DFT results

Compound & Symmetry & Functional & Remark & Heat of formation [eV atom⁻¹] \\
\hline
Sn2PbSi & R3m & revTPSS & doubtful: it includes the strain energy of another functional's geometry & 0.3 \\